First-principles data

According to r2SCAN+rVV10, Ta substituting for Ga at the 180° domain wall on (10-10) in wurtzite GaN (the zigzag inversion boundary IDB*, charge +2, one defect per 99 Å² of wall) has a shortest bond of Ta (at its best place at the wall) of 1.93 Å, a Bader charge of Ta (at its best place at the wall) of 2.53 e, a shortest bond of Ta (in its preferred domain) of 1.94 Å and a Bader charge of Ta (in its preferred domain) of 2.53 e.